First-principles data

r2SCAN meta-GGA predicts that CuTc3Ce2 (space group C2/m, #12) has a computed energy gap of 0.00 eV.